[ωB97M-V//ωB97X-D3(BJ)] gaseous WCl3(OH)⁻, anion of: trichloro(hydroxo)tungsten: ground-state spin multiplicity = 4
[ωB97M-V//ωB97X-D3(BJ)] gaseous ZrF2Cl⁻, anion of: chlorodifluorozirconium: ground-state spin multiplicity = 1
[ωB97M-V//ωB97X-D3(BJ)] gaseous MnCl(CO)⁻, anion of: carbonylchloromanganese (remark: spin-contaminated; the ion may have a lower form): ground-state spin multiplicity = 4
[ωB97M-V//PBE0-D3(BJ)] gaseous [FeI2]2 (remark: spin-contaminated; a ground state's spin is unsure): ground-state spin multiplicity = 1
[ωB97M-V//PBE0-D3(BJ)] gaseous VBr: ground-state spin multiplicity = 5
[ωB97M-V//ωB97X-D3(BJ)] gaseous FeF⁻, anion of: iron monofluoride: ground-state spin multiplicity = 5
[ωB97M-V//PBE0-D3(BJ)] gaseous TiMe3: ground-state spin multiplicity = 2
[ωB97M-V//ωB97X-D3(BJ)] gaseous Mo(cyclo[NSiH2NHSiH2])Cl4: ground-state spin multiplicity = 2
[ωB97M-V//ωB97X-D3(BJ)] gaseous RuBr2(CO), name: dibromo(carbonyl)ruthenium: ground-state spin multiplicity = 3
[ωB97M-V//ωB97X-D3(BJ)] gaseous WO(OH)2⁻, anion of: dihydroxooxotungsten: ground-state spin multiplicity = 2
[ωB97M-V//ωB97X-D3(BJ)] gaseous RuHF3⁻, anion of: trifluorohydridoruthenium: ground-state spin multiplicity = 4
[ωB97M-V//ωB97X-D3(BJ)] gaseous WF3(OH), name: trifluoro(hydroxo)tungsten: ground-state spin multiplicity = 1